First-principles data

compound  space group  case  functional  remark  result  experiment
TiNiGa  I4mm  -  hybrid DFT (HSE06)  -  lowest optical phonon at the zone centre (negative if imaginary) 176.9 cm⁻¹  -
1T-titanium(IV) sulfide  -  strained +2.4% in shear between [1-100] and [11-20]  DFT (LDA)  -  density of states within about 0.2 eV of the Fermi level 0.186 states/eV per atom; mean Fermi velocity 2.879 10⁵ m/s; energy relative to the unstrained cell 1.951 meV/atom; shear stress 1.518 GPa  -
L10 PtMn  -  biaxially strained by +0.75% in the (110) plane  SCAN  -  density of states within about 0.4 eV of the Fermi level 0.347 states/eV per atom; largest spin moment on one atom 4.032 μB  unstrained PtMn (P4/mmm): ordered moment 4.3 μB (for Mn, neutron diffraction)
Ba3BeN2O  P4/mmm  -  MACE-MPA-0 (machine-learned potential)  without LO-TO splitting  highest zone-center phonon frequency 1208 cm-1  -
WAu6Sn  P4/mmm  -  LAK  -  density of states within about 0.2 eV of the Fermi level 0.469 states/eV per atom  -
PdGeTe4  P2/m, no. 10  -  rVV10  doubtful: it relaxed to a cell whose proportions differ from the given one's by over 8%; without LO-TO splitting  highest zone-center phonon frequency 170 cm-1  -
BaLaHf2O6  P4/mmm, no. 123  -  DFT-PBEsol  -  elastic constant C33 347.4 GPa; elastic constant C44 30.63 GPa; Poisson's ratio (Hill average) 0.360; longitudinal speed of sound in a polycrystal 5.350 km/s; transverse speed of sound in a polycrystal 2.502 km/s; elastic Debye temperature 347.5 K  -
SnHfSi2O8  C2/m  -  r2SCAN+rVV10  -  mean electron effective mass 0.43 m_e  -